Calculated properties

formula  space group  method  remark  formation energy referenced to the I41/a phases of BiVO4 and BiSbO4 [meV/atom]
Bi2VSbO8  I-4  HSE06  doubtful: it includes the strain energy of another functional's geometry  12.22